compound  method  result
atomic oxygen on the Re–Re–W(110) surface strained by -2%  PET-MAD (a learned potential)  O chemisorption energy at 1/4 ML -4.63 eV; differential adsorption energy of oxygen on going from 1/4 to 1/2 monolayer -4.40 eV; differential O adsorption energy from 1/2 to 1 ML -3.68 eV; ν(O–surface) at 1/4 ML coverage 527 cm-1
O/Sc(0001) system at an applied strain of -4%  r2SCAN (our DFT code)  O chemisorption energy at 1/4 ML -6.58 eV; ν(O–surface) at 1/4 ML coverage 335 cm-1
oxygen adsorbed on +10%-strained Ni(111) with a subsurface Cu layer  PET-MAD (a learned potential)  O chemisorption energy at 1/4 ML -4.21 eV; differential adsorption energy of oxygen on going from 1/4 to 1/2 monolayer -3.49 eV; differential O adsorption energy from 1/2 to 1 ML -2.01 eV; ν(O–surface) at 1/4 ML coverage 425 cm-1
oxygen chemisorbed on a one-atom-thick aluminum overlayer on copper on the (0001) face of rhenium  HSE06 (our DFT code)  O chemisorption energy at 1/4 ML -4.29 eV; differential adsorption energy of oxygen on going from 1/4 to 1/2 monolayer -4.21 eV; differential O adsorption energy from 1/2 to 1 ML -5.12 eV; work function change at 1/4 ML 0.51 eV
oxygen on Pd(111) at -4.8% strain  PET-MAD (a learned potential)  O chemisorption energy at 1/4 ML -1.91 eV; differential adsorption energy of oxygen on going from 1/4 to 1/2 monolayer -1.13 eV; differential O adsorption energy from 1/2 to 1 ML 0.603 eV; ν(O–surface) at 1/4 ML coverage 499 cm-1
oxygen on Ta(110) at -3.5% strain  r2SCAN (our DFT code, free layers: 2, k points: 12, layers: 4, spin orbit: False, vacuum ang: 18)  O chemisorption energy at 1/4 ML -5.08 eV; work function change at 1/4 ML -0.46 eV
oxygen adsorbed on +2%-strained Tc(0001) with a subsurface W layer  r2SCAN (VASP, four layers)  O chemisorption energy at 1/4 ML -4.16 eV; differential adsorption energy of oxygen on going from 1/4 to 1/2 monolayer -4.00 eV; differential O adsorption energy from 1/2 to 1 ML -2.96 eV; work function change at 1/4 ML 0.18 eV; ν(O–surface) at 1/4 ML coverage 514 cm-1
O/Fe(110) system at an applied strain of +0.5%  PET-MAD (a learned potential)  O chemisorption energy at 1/4 ML -4.86 eV; differential adsorption energy of oxygen on going from 1/4 to 1/2 monolayer -3.37 eV; differential O adsorption energy from 1/2 to 1 ML -2.77 eV; ν(O–surface) at 1/4 ML coverage 478 cm-1